DFT results

Calculations on interstitial O in amorphous InGaZnO4 (cooled at 3 K/ps) (at a site where it rests at charge 0 as a peroxide ion, with O bonded to Ga at 1.89 Å, In at 2.19 Å, and O bonded to Zn at 1.96 Å, In at 2.25 Å, Ga at 2.33 Å) with DFT (r2SCAN) (remark: a learned potential made the glass; not checked against measurements, and a related check on crystals missed; a single hole may be bound too weakly; one site in one model) yield an effective correlation energy U of -0.33 eV. With r2SCAN+rVV10, we obtain for polar orthorhombic (Pca21) ZrO2 with Sr on 3.12% of the cation sites and compensating vacancies on 1.56% of the O sites ((001) film at +3% biaxial strain, one quasi-random Zr31SrO63 cell) a density of 5.711 g/cm³ and an effective polar phonon frequency of 267 cm-1. Calculations on the aqueous conversion of [CdCl2(H2O)4] (octahedral, singlet) to [CdCl2(H2O)3] (trigonal bipyramidal, singlet) (balanced by liquid water) with LC-ωPBE-D3(BJ)/SMD//B3LYP-D4 with no outer waters (remark: not checked against measurements) yield a standard Gibbs energy change at 25 °C of -11.1 kJ/mol. Calculations on 1,3-cyclohexadiene adsorbed on Ru(10-15) (1.35 nm² cell, chd: 1,3-cyclohexadiene) with rev-vdW-DF2 (remark: not checked against measurements; a forced packing, past saturation) yield a mean adsorption energy per adsorbate (negative if bound) (3.7 per nm²) of -1.77 eV. With optB88-vdW//rev-vdW-DF2, we obtain for SiHCl adsorbed on NiSi(111) exposing both Ni and Si atoms (remark: the same calculation in rev-vdW-DF2 missed its lab check) a formation energy (against SiH4(g), HCl(g) and H2(g)) of -1.65 eV. With HSE06 on r2SCAN geometries, we obtain for an In atom (bonded to 5 O and 1 H; to 5 O without the defect; 2.09 Å from the defect) at interstitial H (charge -1; as H on metal; nearest metals Zn at 1.6 Å, In at 2.1 Å, In at 2.3 Å, Zn at 2.6 Å and Zn at 3.1 Å) in amorphous indium zinc oxide with an atomic In:Zn ratio of 1:1 (remark: such values missed their lab check, which had only other elements; a learned potential made the glass; usually not the lowest form at this charge; includes a lasting rearrangement of the glass) a quadrupole coupling C_Q of ¹¹⁵In of 262 MHz. Calculations on an O atom (bonded to 1 In and 2 Ga; 3.96 Å from the defect) at an O vacancy holding one H (charge +1; as H on metal; the missing O was bonded to 3 Ga; nearest metals Ga at 1.7 Å, Ga at 1.9 Å, Ga at 2.0 Å, Zn at 3.5 Å and Zn at 3.5 Å) in amorphous InGaZnO_x (In/Ga/Zn molar ratio 1/3/2) with LAK on r2SCAN geometries (remark: such values missed their lab check; a learned potential made the glass) yield a quadrupole coupling C_Q of ¹⁷O of 5.05 MHz. Calculations on a surface Mo atom (bonded to H and 10 Mo, and to C of the adsorbate; level with the adsorbate-free surface's top heavy atom; one of 2 alike) beside the adsorbed product of the step NMe2* → MeN=CH2* + H* (earlier: NMe2 is adsorbed alone) on adsorbate-free Mo (110) facet (coverage 0.89 per nm²) with RPBE ΔSCF on r2SCAN+rVV10 geometries (remark: its lab check passed, but had no case like this; the product may have lower forms) yield a core-level Mo 3d5/2 binding energy (from the Fermi level, calibrated to one measured line) of 227.72 eV and a core-level Mo 3d5/2 binding-energy shift (relative to the substrate's own line) of -0.17 eV. With DFT (r2SCAN), we obtain for HfO2 (polar orthorhombic, No. 29) doped with La and Ta on 6.25% and 6.25% of the cation sites respectively ((001) film at 0% biaxial strain, one quasi-random Hf28La2Ta2O64 cell, single domain, axis 1 the long one and 3 along the polarization as counted from fluorite) (remark: not checked against measurements) a piezoelectric constant d33,f of a clamped film (along its normal) of -3.85 pm/V. Calculations on the breaking of the Si-O bond in a cluster model of SiGe oxide, Si(OH)3-OGe(OH)3, on reaction with HF in the aqueous phase (3 further explicit waters, etchant at 1 mol/L, associative path) with r2SCAN-D4/SMD//B3LYP-D4 (remark: this method missed its lab check) yield a Gibbs energy of the product complex relative to the separated reactants (25 °C) of -8.7 kJ/mol. Calculations on single Mo atom on suspended graphene with a hexavacancy (one C6 ring missing) whose 6 rim atoms are each saturated with one F with RPBE on r2SCAN+rVV10 geometries (remark: not checked against measurements; a trap on the path costs more to leave; the highest hop lies on one face, not in the crossing) yield a barrier to pass through the sheet from where it lands of 0.91 eV. Calculations on substitutional N on the O site in amorphous In-Ga-O (In:Ga = 1:5) (at an O site originally bonded to Ga at 1.87 Å, Ga at 1.89 Å, In at 2.13 Å) with HISS (remark: a learned potential made the glass; not checked against measurements, and a related check on crystals missed; one site in one model) yield a reaction energy of filling the O vacancy (negative if favourable) (from ½N2, charge 0 when empty and -1 when filled, Fermi level at the conduction band minimum) of -1.45 eV. Calculations on the gas-phase dissociation SiCl3(dmae) → SiCl3 + dmae (dmae: 2-dimethylaminoethoxo) with PBE0-D3(BJ)//ωB97X-D3(BJ) (remark: not checked against measurements) yield a bond dissociation energy at 0 K of 4.70 eV. Calculations on an In atom (bonded to 5 O; 3.99 Å from the defect) at an O vacancy (charge +2; the missing O was bonded to 1 In, 1 Ga and 2 Zn; nearest metals In at 2.3 Å, Zn at 2.4 Å, Zn at 2.5 Å, Ga at 3.1 Å and Zn at 3.2 Å) in amorphous InGaZnO_x (In/Ga/Zn molar ratio 4/1/1) with HSE06 on r2SCAN geometries (remark: such values missed their lab check, which had only other elements; a learned potential made the glass; includes a lasting rearrangement of the glass) yield a quadrupole coupling C_Q of ¹¹⁵In of -271 MHz. With a collision-limit estimate on r2SCAN-D4//PBE0-D3(BJ), we obtain for the gas-phase reaction ScCp2(OEt) → ScCp2 + OEt (remark: not checked against measurements) a log10 of an upper bound on the high-pressure rate constant in s⁻¹ (200 °C) of -26.7, a log10 of an upper bound on the high-pressure rate constant in s⁻¹ (300 °C) of -18.6 and a log10 of an upper bound on the high-pressure rate constant in s⁻¹ (400 °C) of -12.8. Calculations on a free-standing (110) film of 8 cation layers cut from polar orthorhombic (Pca21) HfO2 (polar axis c, with 2 × (O replaced by 2 F) on each face per 36 Å² cell) with r2SCAN+rVV10 (remark: not checked against measurements) yield a surface stress along the cell's 5.04 Å edge (positive if tensile) of -1.16 N/m, a surface stress perpendicular to the cell's 5.04 Å edge (positive if tensile) of -1.10 N/m and a magnitude of the shear surface stress along the cell's 5.04 Å edge of 0.01 N/m. With transition-state theory on rev-vdW-DF2//r2SCAN+rVV10, we obtain for bis(tert-butylimido)bis(dimethylamido)molybdenum adsorbed on a full inhibitor layer of butanethiol (bound by BuSH → C4H9* + S* + ½ H2; 2.7 per nm²), less one molecule per cell, on bare (110) face of tungsten (1.48 nm² cell) (remark: not checked against measurements; with estimated vibrations) a Arrhenius activation energy of molecular desorption (250 °C) of 0.79 eV, a log10 of the rate constant of molecular desorption in s⁻¹ (150 °C) of 10.3 and a log10 of the rate constant of molecular desorption in s⁻¹ (250 °C) of 12.1. Calculations on chlorine replacing oxygen in monoclinic zirconia (charge 0, spin 1/2, on the O site with 3 Zr at a mean 2.09 Å, about C1 symmetry, nucleus: O with 4 Zr at 2.10 to 2.30 Å, 2.1 Å from the atom with the most spin) with hybrid DFT (HSE06) yield a principal ¹⁷O hyperfine value (smallest in size) of 6.95 MHz, a principal ¹⁷O hyperfine value (middle in size) of 9.67 MHz, a principal ¹⁷O hyperfine value (largest in size) of -11.8 MHz and a core-polarization part of the isotropic ¹⁷O hyperfine coupling of 3.06 MHz. Calculations on the reaction Si-O + H2O → Si-OH + H-O of one molecule with one Si-O bond in a-SiO2 (1 OH per 6 Si, Si36O75H6 supercell) (at one 1.64 Å bond picked for a low transition state, with the attacked Si bonded to 4 O, and the leaving O to 2 Si at an angle of 120° to the bond) with PBE0-D3(BJ) on r2SCAN+rVV10 geometries (remark: barely checked against measurements; the glass is a bond-switching model; probably about 0.2 eV too low, to judge by coupled cluster on molecules) yield a transition-state energy (relative to the free gas and the empty glass) of 0.39 eV and an activation barrier (from the molecule's lowest state beside the bond) of 0.88 eV. With rev-vdW-DF2//r2SCAN+rVV10, we obtain for the reaction N-H* + Ru(PhEt)(Et-chd) → N-Ru(PhEt)(Et-chd·H)* (Ru(PhEt)(Et-chd) = (1-ethyl-1,4-cyclohexadiene)(ethylbenzene)ruthenium) on amorphous Si3N4 with 4.3 NH2 and 4.3 NH per nm² (1.16 nm² cell) (remark: not checked against measurements; its edge-sharing tetrahedra may be unusually reactive; one patch of a glass that a learned potential made; the path runs on past a lower product; the slab has a lower form) a reaction energy (from the separated reactants to the adsorbed products) of 0.78 eV. With HSE06-D3(BJ)//r2SCAN+rVV10, we obtain for the reaction CH3* + H* → CH4(g) (recombinative desorption) at two neighbouring top atoms (Ga-CH3 and Ga-H) on (0001) surface of Al0.25Ga0.75N, hydrogen-terminated away from the reaction site (H on three top atoms in four, 1.04 nm² cell) (remark: not checked against measurements; one random arrangement of the alloy) a reaction energy (to the separated products) of 2.28 eV, a reaction energy (to the adsorbed products, before desorption) of 2.06 eV and a desorption energy of the gaseous product of 0.23 eV. With RPBE, we obtain for the fluorine interstitial in gold in No. 225 (remark: not checked against measurements) a formation energy relative to that of F's most stable site of 0.73 eV. Calculations on sodium replacing aluminum in CuAu-I GaAlAs2 (an ordered alloy) with DFT (r2SCAN) yield a distance from the Na atom to its nearest neighbour, As (charge -1) of 2.64 Å and a displacement of the Na atom from the lattice site (charge -1) of 0.23 Å. With r2SCAN on r2SCAN+rVV10 geometries, we obtain for a surface O atom (bonded to Ti, and to Si of the adsorbate; accepting an H bond from O; 0.1 Å above the adsorbate-free surface's top heavy atom) beside the adsorbed product of the step O-H* + SiMe3(NMe2) → O-SiMe3* + HNMe2 on hydroxylated anatase TiO2 (001) facet with 4.7 singly coordinated OH groups per nm² (coverage 0.78 per nm²) (remark: the real surface's full reconstruction is left out; the product may have lower forms) a Bader charge of O (ground state) of -1.37 e and a Bader charge of O (with the core hole, counting its charge) of -0.83 e. Calculations on an extra Li atom in amorphous Si4O5N2 (charge +1, mean over cells) with RPA on r2SCAN's orbitals (remark: not checked against measurements; a learned potential made the glass; from 1 of 2 cells) yield a change from r2SCAN in the barrier to migrate 10 Å from its lowest site of -0.02 eV. Calculations on the 105 O atoms in amorphous InGaZnO_x (In/Ga/Zn molar ratio 10/1/1) (defect-free, quenched sample 2) with LAK on r2SCAN geometries (remark: such values missed their lab check; a learned potential made the glass) yield a mean size of the quadrupole coupling C_Q of ¹⁷O (over all) of 2.86 MHz, a mean size of the quadrupole coupling C_Q of ¹⁷O (over the 36 bonded to 3 metals) of 4.22 MHz and a mean size of the quadrupole coupling C_Q of ¹⁷O (over the 69 bonded to 4 metals) of 2.15 MHz. With DFT (r2SCAN), we obtain for the carbon-nitrogen pair (C_Si–N_i) in c-silicon (in its lowest form at each charge) a lowest principal value of the elastic dipole (positive if it expands the crystal) (charge -1, Fermi level at the valence band top) of -15.2 eV, a middle principal value of the elastic dipole (positive if it expands the crystal) (charge -1, Fermi level at the valence band top) of -14.6 eV and a highest principal value of the elastic dipole (positive if it expands the crystal) (charge -1, Fermi level at the valence band top) of 2.9 eV. Calculations on an O atom (bonded to 1 In, 1 Ga and 1 Zn; 1.54 Å from the defect) at interstitial H (charge -1; as a hydroxyl; nearest metals Zn at 2.4 Å, Zn at 2.5 Å, Zn at 2.5 Å, Ga at 2.7 Å and In at 2.8 Å) in amorphous In-Ga-Zn oxide (In:Ga:Zn = 5:1:6) with LAK on r2SCAN geometries (remark: such values missed their lab check; a learned potential made the glass; it may ionize in a larger cell; metals trap two of the electrons, and in HSE06 such forms are almost never as stable as charge +1; includes a lasting rearrangement of the glass) yield a quadrupole coupling C_Q of ¹⁷O of 2.91 MHz. With DFT (r2SCAN), we obtain for N on O's site in amorphous In-Ga-Zn oxide (In:Ga:Zn = 2:3:1) (at an O site originally bonded to Ga at 1.81 Å, Ga at 1.87 Å, In at 2.25 Å, Fermi level at the conduction band minimum, against ½N2 and ½O2) (remark: a learned potential made the glass; not checked against measurements, and a related check on crystals missed; a single hole may be bound too weakly; one site in one model) a formation energy (charge 0) of 4.65 eV. Calculations on an NbOI2-type monolayer of NbOI2 at the transition state of uniform polarization reversal (doped by two symmetric gates, carriers at 300 K, atoms held fixed) with r2SCAN+rVV10 (remark: not checked against measurements) yield an electronic free energy relative to its polar form with 10×10¹³ holes per cm² of 13.01 meV per 8-atom cell, an electronic free energy relative to its polar form with 3×10¹³ holes per cm² of 11.76 meV per 8-atom cell, an electronic free energy relative to its polar form with 1×10¹³ holes per cm² of 11.38 meV per 8-atom cell, an electronic free energy relative to its polar form with no carriers of 11.19 meV per 8-atom cell, an electronic free energy relative to its polar form with 1×10¹³ electrons per cm² of 9.03 meV per 8-atom cell and an electronic free energy relative to its polar form with 3×10¹³ electrons per cm² of 4.81 meV per 8-atom cell. Calculations on a free pair of neutral fluorine and lanthanum atoms (lowest electronic state found) with scalar-relativistic r2SCAN yield a highest occupied orbital energy (1.2 Å apart) of -2.88 eV, a highest occupied orbital energy (1.3 Å apart) of -2.94 eV, a highest occupied orbital energy (1.4 Å apart) of -3.01 eV, a highest occupied orbital energy (1.5 Å apart) of -3.10 eV and a highest occupied orbital energy (1.6 Å apart) of -3.18 eV. With HSE06 on r2SCAN geometries, we obtain for a Zn atom (with a share of the trapped electrons; neighbours O at 1.98, 2.06, 2.09 and 2.22 Å; nearest metal In at 2.55 Å; 2.3 Å from the defect) at an O vacancy holding one H (charge -1; as H on metal; the missing O was bonded to 2 In, 1 Ga and 1 Zn; nearest metals Ga at 2.0 Å, In at 2.2 Å, In at 2.2 Å, Zn at 2.3 Å and In at 3.4 Å) in amorphous In-Ga-Zn oxide (In:Ga:Zn = 5:1:3) (remark: such values missed their lab check; a learned potential made the glass; it may ionize in a larger cell; metals trap two of the electrons, and in HSE06 such forms are almost never as stable as charge +1) a quadrupole coupling C_Q of ⁶⁷Zn of -8.0 MHz and a field-gradient asymmetry η of 0.20.